Simulation summary

With PBE, we obtain for ordered Zr₀.₅Ti₀.₅N (#123) an enthalpy of formation of -1.68 eV/atom.
With r2SCAN, we obtain for LiO₄V₂ (#10) (remark: doubtful: it includes the strain energy of another functional's geometry) an enthalpy of formation of -2.55 eV/atom.
Calculations on AlMgNaO₃ (#15) with PBEsol yield an enthalpy of formation of -2.32 eV/atom.
Calculations on CoGe₂Mn₂Ru (#187) with optB88-vdW (remark: doubtful: it includes the strain energy of another functional's geometry) yield an enthalpy of formation of -0.02 eV/atom.
Calculations on CuO₂Zn (#156) with revPBE yield an enthalpy of formation of -0.92 eV/atom.
Calculations on GeSi11 (P3m1) with LDA (remark: doubtful: it includes the strain energy of another functional's geometry) yield an enthalpy of formation of 0.02 eV/atom.
With r2SCAN, we obtain for Co₂PbV (#225) (remark: doubtful: it includes the strain energy of another functional's geometry) an enthalpy of formation of 0.26 eV/atom.
Calculations on O₆PbSrTa₂ (#123) with PBE yield an enthalpy of formation of -2.47 eV/atom.
Calculations on B1 HgTe (started as rocksalt) with PBEsol yield an enthalpy of formation of -0.07 eV/atom. In experiments on HgTe (F-43m), the formation enthalpy is -7.6 kcal/mol (298 K).
Calculations on C₅Ta₄V (#166) with PBE yield an enthalpy of formation of -0.60 eV/atom.
With TPSS, we obtain for C₄HfTa₃ (#12) (remark: doubtful: it includes the strain energy of another functional's geometry) an enthalpy of formation of -0.84 eV/atom.
With PBEsol, we obtain for ordered Sn₀.₁₂₅Si₀.₃₇₅Ge₀.₅ (#9) (remark: doubtful: it includes the strain energy of another functional's geometry) an enthalpy of formation of 0.07 eV/atom.
With r²SCAN+rVV10, we obtain for Li₂O₆PSb (#148) an enthalpy of formation of -2.02 eV/atom.
With PBE, we obtain for CoInO₃ (#194) an enthalpy of formation of -1.19 eV/atom.
With PBE+U, we obtain for F₂Li₂NiO (#129) an enthalpy of formation of -2.51 eV/atom.
Calculations on Ti3C2Cr (P63/mmc) with r2SCAN (remark: doubtful: it includes the strain energy of another functional's geometry) yield an enthalpy of formation of -0.60 eV/atom.
Calculations on AuSScTe (#160) with LDA yield an enthalpy of formation of -0.74 eV/atom.
With r2SCAN, we obtain for ordered In₀.₅Ga₀.₅Te (#123) an enthalpy of formation of -0.29 eV/atom.
With SevenNet-l3i5 (machine-learned potential), we obtain for ordered Cd₀.₅Mg₀.₅S₀.₅Se₀.₅ (#156) an enthalpy of formation of -0.96 eV/atom.
Calculations on Al₃As₃B₂Sb₂ (#160) with MACE-MPA-0 (machine-learned potential) yield an enthalpy of formation of 0.02 eV/atom.
With PET-OMat-S (machine-learned potential), we obtain for Ga2B3N3P2 (Cm) an enthalpy of formation of -0.34 eV/atom.
With PBEsol, we obtain for AlKSTe (#25) an enthalpy of formation of -0.83 eV/atom.
With LAK, we obtain for O₆PbSnZr₂ (#123) (remark: doubtful: it includes the strain energy of another functional's geometry) an enthalpy of formation of -2.69 eV/atom.
Calculations on Hg3S2Se (Cm) with MACE-MPA-0 (machine-learned potential) yield an enthalpy of formation of -0.16 eV/atom.